Simulation summary

Si–C bond cleavage in the low-k organosilicate cluster model Si(OSiH₃)(OH)₂–CH₃ by OH⁻ with N(CH₃)₄⁺ in aqueous solution (3 further explicit waters, etchant at 1 mol/L, its parts already together, associative path) was studied in ωB97M-V/SMD//B3LYP-D4 (remark: this method missed its lab check; the change with temperature is unreliable; B3LYP-D4 and ωB97M-V disagree, so the saddle may be misplaced), where its overall free-energy barrier ΔG‡ (80 °C, largest climb from the reactants or any earlier minimum) equals 131.5 kJ/mol and its log₁₀(k_TST/s⁻¹) per bond (80 °C, [preassociated etchant] = 1 M) equals -6.6.
the aqueous cleavage of the Si-Ge bond of Si(OH)3-Ge(GeH3)3 (a cluster model of SiGe) by water (3 further explicit waters, in pure water, associative path) was studied in ωB97M-V/SMD//B3LYP-D4 (remark: this method missed its lab check; the change with temperature is unreliable; ωB97M-V's barriers for Ge and SiGe are far above those from measured etch rates), where its overall free-energy barrier ΔG‡ (80 °C, largest climb from the reactants or any earlier minimum) equals 70.9 kJ/mol, its log10 of the Eyring rate constant per bond (s⁻¹) in pure water at 80 °C equals 2.4, its overall free-energy barrier ΔG‡ (160 °C, largest climb from the reactants or any earlier minimum) equals 85.6 kJ/mol and its log10 of the Eyring rate constant per bond (s⁻¹) in pure water at 160 °C equals 2.6.
Within ωB97M-V/SMD//B3LYP-D4, hydrolysis of the Si–Ge bond in the SiGe cluster model Si(GeH₃)(OH)₂-GeH₃ by H2O in aqueous solution (2 further explicit waters, in pure water, associative path) (remark: this method missed its lab check; the change with temperature is unreliable; ωB97M-V's barriers for Ge and SiGe are far above those from measured etch rates) is found to have an overall free-energy barrier ΔG‡ (80 °C, largest climb from the reactants or any earlier minimum) of 88.2 kJ/mol, a log10 of the Eyring rate constant per bond (s⁻¹) in pure water at 80 °C of -0.2, an overall free-energy barrier ΔG‡ (160 °C, largest climb from the reactants or any earlier minimum) of 100.9 kJ/mol and a log10 of the Eyring rate constant per bond (s⁻¹) in pure water at 160 °C of 0.8.
aqueous H₂O₂ with HF oxidizing the Ge-Ge bond of the germanium model cluster GeH(OH)₂-GeH₃ (3 further explicit waters, etchant at 1 mol/L, its parts already together, multistep oxidation) was studied in ωB97M-V/SMD//B3LYP-D4 (remark: this method missed its lab check; the change with temperature is unreliable; ωB97M-V's barriers for Ge and SiGe are far above those from measured etch rates), where its overall free-energy barrier ΔG‡ (80 °C, largest climb from the reactants or any earlier minimum) equals 125.6 kJ/mol and its log₁₀(k_TST/s⁻¹) per bond (80 °C, [preassociated etchant] = 1 M) equals -5.7.
the aqueous oxidation of the Ge-Si bond of Ge(SiH3)3-SiH3 (a cluster model of SiGe) by ClO⁻ (3 further explicit waters, etchant at 1 mol/L, multistep oxidation) was studied in ωB97M-V/SMD//B3LYP-D4 (remark: this method missed its lab check; the change with temperature is unreliable; only the oxidant's O transfer was searched, and its Cl transfer may be much faster; ωB97M-V's barriers for Ge and SiGe are far above those from measured etch rates), where its overall free-energy barrier ΔG‡ (80 °C, largest climb from the reactants or any earlier minimum) equals 62.5 kJ/mol and its lg(k/s⁻¹) per bond from Eyring theory at 80 °C and c(etchant) = 1 mol/L equals 3.6.
Within ωB97M-V/SMD//B3LYP-D4, HF₂⁻-induced rupture of the Ge–Ge bond in the model germanium cluster Ge(GeH₃)₂(OH)-GeH₃ in water with NH₄⁺ present (3 further explicit waters, etchant at 1 mol/L, its parts already together, direct path with no adduct) (remark: this method missed its lab check; the change with temperature is unreliable; ωB97M-V's barriers for Ge and SiGe are far above those from measured etch rates) is found to have an overall free-energy barrier ΔG‡ (80 °C, largest climb from the reactants or any earlier minimum) of 138.9 kJ/mol and a log₁₀(k_TST/s⁻¹) per bond (80 °C, [preassociated etchant] = 1 M) of -7.7.
Si–O bond cleavage in Si(OH)₃-OSi(OH)₃ (a cluster model of SiO₂) by H₃PO₄ in aqueous solution (1 further explicit water, etchant at 1 mol/L, associative path) was studied in ωB97M-V/SMD//B3LYP-D4 (remark: this method missed its lab check; the change with temperature is unreliable), where its overall free-energy barrier ΔG‡ (80 °C, largest climb from the reactants or any earlier minimum) equals 83.9 kJ/mol, its lg(k/s⁻¹) per bond from Eyring theory at 80 °C and c(etchant) = 1 mol/L equals 0.5, its overall free-energy barrier ΔG‡ (160 °C, largest climb from the reactants or any earlier minimum) equals 101.3 kJ/mol and its lg(k/s⁻¹) per bond from Eyring theory at 160 °C and c(etchant) = 1 mol/L equals 0.7.
Within ωB97M-V/SMD//B3LYP-D4, the wet-chemical oxidation of the Ge-Ge bond in a Ge(GeH₃)(OH)F-GeH₃ cluster representing germanium by aqueous PAA (peracetic acid) (3 further explicit waters, etchant at 1 mol/L, multistep oxidation) (remark: this method missed its lab check; the change with temperature is unreliable; B3LYP-D4 and ωB97M-V disagree, so the saddle may be misplaced; probably too high, as this functional overestimates saddles with a long O-O bond; ωB97M-V's barriers for Ge and SiGe are far above those from measured etch rates) is found to have an overall free-energy barrier ΔG‡ (80 °C, largest climb from the reactants or any earlier minimum) of 116.4 kJ/mol and a lg(k/s⁻¹) per bond from Eyring theory at 80 °C and c(etchant) = 1 mol/L of -4.3.
tin–oxygen bond rupture by the combined action of HF and H₃O⁺ in water for the Sn(OH)₃–OSi(OH)₃ cluster representing tin silicate (3 further explicit waters, etchant at 1 mol/L, its parts already together, a path on which the metal first binds the new group) was studied in ωB97M-V/SMD//B3LYP-D4 (remark: this method missed its lab check; the change with temperature is unreliable; the metal has fewer neighbors than in many solids, so may react far more easily than its film; the metal may hold too few waters; ωB97M-V's barriers on metals are below measured ones; forms with a further bridge, which can be much lower, were left out), where its overall free-energy barrier ΔG‡ (80 °C, largest climb from the reactants or any earlier minimum) equals 62.5 kJ/mol and its log₁₀(k_TST/s⁻¹) per bond (80 °C, [preassociated etchant] = 1 M) equals 3.6.
the joint attack of H₃PO₄ and H₃O⁺ in water that cleaves the Si–O bond of Si(OH)₃-OGe(OH)₃ (a molecular model of SiGe oxide) (3 further explicit waters, etchant at 1 mol/L, its parts already together, associative path) was studied in ωB97M-V/SMD//B3LYP-D4 (remark: this method missed its lab check; the change with temperature is unreliable), where its overall free-energy barrier ΔG‡ (80 °C, largest climb from the reactants or any earlier minimum) equals 74.7 kJ/mol, its log₁₀(k_TST/s⁻¹) per bond (80 °C, [preassociated etchant] = 1 M) equals 1.8, its overall free-energy barrier ΔG‡ (160 °C, largest climb from the reactants or any earlier minimum) equals 94.3 kJ/mol and its log₁₀(k_TST/s⁻¹) per bond (160 °C, [preassociated etchant] = 1 M) equals 1.6.
Within ωB97M-V/SMD//B3LYP-D4, the aqueous etch step in which H2O, aided by ethylenediamine (en), breaks the Si-O bond of the SiO₂ model cluster Si(OSiH₃)₃-OH (3 further explicit waters, etchant at 1 mol/L, associative path) (remark: this method missed its lab check; the change with temperature is unreliable) is found to have an overall free-energy barrier ΔG‡ (80 °C, largest climb from the reactants or any earlier minimum) of 57.7 kJ/mol and a lg(k/s⁻¹) per bond from Eyring theory at 80 °C and c(etchant) = 1 mol/L of 4.3.
the H₃PO₄-aided aqueous reaction of water with the SiGe model cluster SiH₂(OH)-GeH₃ that breaks the Si–Ge bond (3 further explicit waters, etchant at 1 mol/L, direct path with no adduct) was studied in ωB97M-V/SMD//B3LYP-D4 (remark: this method missed its lab check; the change with temperature is unreliable; ωB97M-V's barriers for Ge and SiGe are far above those from measured etch rates), where its overall free-energy barrier ΔG‡ (80 °C, largest climb from the reactants or any earlier minimum) equals 108.5 kJ/mol, its lg(k/s⁻¹) per bond from Eyring theory at 80 °C and c(etchant) = 1 mol/L equals -3.2, its overall free-energy barrier ΔG‡ (160 °C, largest climb from the reactants or any earlier minimum) equals 123.7 kJ/mol and its lg(k/s⁻¹) per bond from Eyring theory at 160 °C and c(etchant) = 1 mol/L equals -2.0.
Within ωB97M-V/SMD//B3LYP-D4, Hf–O bond cleavage in Hf(OH)₃-OHf(OH)₃ (a cluster model of HfO₂) by F⁻ in aqueous solution (4 further explicit waters, etchant at 1 mol/L, a path on which the metal first binds the new group) (remark: this method missed its lab check; the change with temperature is unreliable; the metal has fewer neighbors than in many solids, so may react far more easily than its film; the metal may hold too few waters; ωB97M-V's barriers on metals are below measured ones; forms with a further bridge, which can be much lower, were left out) is found to have an overall free-energy barrier ΔG‡ (80 °C, largest climb from the reactants or any earlier minimum) of 58.5 kJ/mol and a lg(k/s⁻¹) per bond from Eyring theory at 80 °C and c(etchant) = 1 mol/L of 4.2.
HF-induced cleavage of the Si-C bond of SiF₃-C₆H₅ in water (cluster model of an as-deposited or plasma-treated low-k film) (3 further explicit waters, etchant at 1 mol/L, associative path) was studied in ωB97M-V/SMD//B3LYP-D4 (remark: this method missed its lab check; the change with temperature is unreliable), where its overall free-energy barrier ΔG‡ (80 °C, largest climb from the reactants or any earlier minimum) equals 121.5 kJ/mol and its lg(k/s⁻¹) per bond from Eyring theory at 80 °C and c(etchant) = 1 mol/L equals -5.1.
the wet-etch reaction in which aqueous OH⁻ breaks the Si-Si bond of silicon modeled as a SiH(SiH₃)₂-SiH₃ cluster (no further explicit waters, etchant at 1 mol/L, associative path) was studied in ωB97M-V/SMD//B3LYP-D4 (remark: this method missed its lab check; the change with temperature is unreliable; with so few waters the barrier may be far off), where its overall free-energy barrier ΔG‡ (80 °C, largest climb from the reactants or any earlier minimum) equals 35.8 kJ/mol and its lg(k/s⁻¹) per bond from Eyring theory at 80 °C and c(etchant) = 1 mol/L equals 7.6.
Si–O bond cleavage in SiF₃-OSiH₃ (a cluster model of SiO₂) by HF in aqueous solution (6 further explicit waters, etchant at 1 mol/L, associative path) was studied in ωB97M-V/SMD//B3LYP-D4 (remark: this method missed its lab check; the change with temperature is unreliable; rough, as its top isn't a saddle), where its overall free-energy barrier ΔG‡ (80 °C, largest climb from the reactants or any earlier minimum) equals 42.1 kJ/mol and its lg(k/s⁻¹) per bond from Eyring theory at 80 °C and c(etchant) = 1 mol/L equals 6.6.
Ga–N bond cleavage by aqueous H₃PO₄ in [Ga(OH)₃–NH₂]⁻ (a cluster model of GaN in alkaline solution) (3 further explicit waters, etchant at 1 mol/L, a path on which the metal first binds the new group) was studied in ωB97M-V/SMD//B3LYP-D4 (remark: this method missed its lab check; the change with temperature is unreliable; the metal has fewer neighbors than in many solids, so may react far more easily than its film; the metal may hold too few waters; ωB97M-V's barriers on metals are below measured ones), where its overall free-energy barrier ΔG‡ (80 °C, largest climb from the reactants or any earlier minimum) equals 30.4 kJ/mol, its lg(k/s⁻¹) per bond from Eyring theory at 80 °C and c(etchant) = 1 mol/L equals 8.4, its overall free-energy barrier ΔG‡ (160 °C, largest climb from the reactants or any earlier minimum) equals 30.3 kJ/mol and its lg(k/s⁻¹) per bond from Eyring theory at 160 °C and c(etchant) = 1 mol/L equals 9.3.
the Hf–N bond-breaking step in wet etching of surface-oxidized hafnium nitride by aqueous HF with H₃O⁺ (Hf(OH)₃-NH₂ cluster) (3 further explicit waters, etchant at 1 mol/L, its parts already together, a path on which the metal first binds the new group) was studied in ωB97M-V/SMD//B3LYP-D4 (remark: this method missed its lab check; the change with temperature is unreliable; the metal has fewer neighbors than in many solids, so may react far more easily than its film; the metal may hold too few waters; ωB97M-V's barriers on metals are below measured ones), where its overall free-energy barrier ΔG‡ (80 °C, largest climb from the reactants or any earlier minimum) equals 40.7 kJ/mol and its log₁₀(k_TST/s⁻¹) per bond (80 °C, [preassociated etchant] = 1 M) equals 6.8.
H₃O⁺-promoted hydrolysis of the Si–F bond of Si(OH)₃-F in aqueous acid (4 further explicit waters, etchant at 1 mol/L, associative path) was studied in ωB97M-V/SMD//B3LYP-D4 (remark: this method missed its lab check; the change with temperature is unreliable; probably too high, as the hydronium must stay beside the bond), where its overall free-energy barrier ΔG‡ (80 °C, largest climb from the reactants or any earlier minimum) equals 102.0 kJ/mol, its lg(k/s⁻¹) per bond from Eyring theory at 80 °C and c(etchant) = 1 mol/L equals -2.2, its overall free-energy barrier ΔG‡ (160 °C, largest climb from the reactants or any earlier minimum) equals 119.4 kJ/mol and its lg(k/s⁻¹) per bond from Eyring theory at 160 °C and c(etchant) = 1 mol/L equals -1.4.
the aqueous reaction Sc(OH)₂(H₂O)-OSi(OH)₃ + HF (Sc–O cleavage, Sc silicate cluster model) (3 further explicit waters, etchant at 1 mol/L, a path on which the metal first binds the new group) was studied in ωB97M-V/SMD//B3LYP-D4 (remark: this method missed its lab check; the change with temperature is unreliable; the metal has fewer neighbors than in many solids, so may react far more easily than its film; the metal may hold too few waters; ωB97M-V's barriers on metals are below measured ones; forms with a further bridge, which can be much lower, were left out), where its overall free-energy barrier ΔG‡ (80 °C, largest climb from the reactants or any earlier minimum) equals 55.7 kJ/mol and its lg(k/s⁻¹) per bond from Eyring theory at 80 °C and c(etchant) = 1 mol/L equals 4.6.
the aqueous cleavage of the Zn-O bond of Zn(OH)(H2O)2-OSn(OH)3 (a cluster model of an oxide of In, Ga, Zn or Sn, such as IGZO or ITO) by H2O2 (keeping its O-O bond) (3 further explicit waters, etchant at 1 mol/L, a path on which the metal first binds the new group) was studied in ωB97M-V/SMD//B3LYP-D4 (remark: this method missed its lab check; the change with temperature is unreliable; the metal has fewer neighbors than in many solids, so may react far more easily than its film; the metal may hold too few waters; ωB97M-V's barriers on metals are below measured ones; forms with a further bridge, which can be much lower, were left out), where its overall free-energy barrier ΔG‡ (80 °C, largest climb from the reactants or any earlier minimum) equals 35.5 kJ/mol and its lg(k/s⁻¹) per bond from Eyring theory at 80 °C and c(etchant) = 1 mol/L equals 7.6.
Within ωB97M-V/SMD//B3LYP-D4, Si-O bond cleavage in Si(OH)₃-OH by H₃PO₄ in aqueous solution (no further explicit waters, etchant at 1 mol/L, associative path) (remark: this method missed its lab check; the change with temperature is unreliable) is found to have an overall free-energy barrier ΔG‡ (80 °C, largest climb from the reactants or any earlier minimum) of 70.0 kJ/mol, a lg(k/s⁻¹) per bond from Eyring theory at 80 °C and c(etchant) = 1 mol/L of 2.5, an overall free-energy barrier ΔG‡ (160 °C, largest climb from the reactants or any earlier minimum) of 84.3 kJ/mol and a lg(k/s⁻¹) per bond from Eyring theory at 160 °C and c(etchant) = 1 mol/L of 2.8.
Within ωB97M-V/SMD//B3LYP-D4, the aqueous cleavage of the Si-N bond of Si(NH2)(OH)2-NH2 (a cluster model of silicon nitride) by H2PO4⁻ (3 further explicit waters, etchant at 1 mol/L, associative path) (remark: this method missed its lab check; the change with temperature is unreliable; ωB97M-V's Si-N barriers are far below those from measured etch rates) is found to have an overall free-energy barrier ΔG‡ (80 °C, largest climb from the reactants or any earlier minimum) of 38.7 kJ/mol, a lg(k/s⁻¹) per bond from Eyring theory at 80 °C and c(etchant) = 1 mol/L of 7.1, an overall free-energy barrier ΔG‡ (160 °C, largest climb from the reactants or any earlier minimum) of 55.8 kJ/mol and a lg(k/s⁻¹) per bond from Eyring theory at 160 °C and c(etchant) = 1 mol/L of 6.2.
Within ωB97M-V/SMD//B3LYP-D4, Si–N bond cleavage in water of the SiON model cluster Si(OSiH₃)₃–NHSiH₃ by OH⁻ accompanied by N(CH₃)₄⁺ (3 further explicit waters, etchant at 1 mol/L, its parts already together, associative path) (remark: this method missed its lab check; the change with temperature is unreliable; ωB97M-V's Si-N barriers are far below those from measured etch rates) is found to have an overall free-energy barrier ΔG‡ (80 °C, largest climb from the reactants or any earlier minimum) of 53.0 kJ/mol and a log₁₀(k_TST/s⁻¹) per bond (80 °C, [preassociated etchant] = 1 M) of 5.0.